Computed values

Crystal  System  Functional  Remark  C-H bond length (charge state 0) [Å]  Harmonic C-H stretch wavenumber (charge state 0) [cm-1]  Anharmonic C-H stretch wavenumber (charge state 0) [cm-1]  Harmonic C-D stretch wavenumber (charge state 0) [cm-1]  Anharmonic C-D stretch wavenumber (charge state 0) [cm-1]
O vacancy with added 2 H near the interface of nitrided SiO2 on the polar faces of 4H-SiC  depth 0.6 Å in the nitrided amorphous SiO$_{2}$ from interface 2 with the C-face (000$\bar{1}$) 4H-SiC  r2SCAN meta-GGA  one site in one model; its depth differs with its charge; this method missed its lab check  1.097  3043  2928  2234  2172